Calculated properties

Compound; Space group; Case; Method; Remark; Result
In₂Ba₄Te₂S₅; P4/mbm, No. 127; (100)-oriented surface, outermost layer Te, subsurface BaS₂, from the bulk band edges; r2SCAN+rVV10; -; E_vac − E_VBM 5.09 eV
ordered Hg₀.₅Cd₀.₅Te; P4̄m2, No. 115; vacancy on the tellurium sublattice (VTe); r2SCAN+rVV10 with HSE06 band edges; further charges may be stable; "(0/+2) level relative to the valence band maximum 0.34 eV; (0/+2) level's depth below the conduction band minimum 0.38 eV"